Calculated properties

1. cubic La3Y (Pm-3m, cubic): PBEsol (remark: doubtful) alloy formation energy referenced to the Fm-3m phases of lanthanum and yttrium -3.690 meV per atom